Crystal, Space group, Functional, Range-separation parameter of the model dielectric function [Å⁻¹]
Mg13Ti3O14, "Pm-3m, no. 221", a fit to the RPA's screening (on r2SCAN's bands), 1.35